Task: estimate the HISS result for In replacing Al (In_Al) (site 2 of 3) in Al6Ni3Co2Ru in P2/m, No. 10 (doped with 8.33% indium) (remark: doubtful).
Answer: net spin magnetic moment per cell 5.079 μB